{"formula": "triclinic Cd3Na14O20Sb4", "sg": "P1", "xc": "r²SCAN", "potential vs. Na metal for removing the least tightly bound Na atom [V]": 1.71, "decrease in cell volume on removing the least strongly bound Na atom [Å³]": 11.5, "binding energy of the most weakly bound Na atom [eV]": 1.71, "onset potential for sodium extraction [V]": 1.71}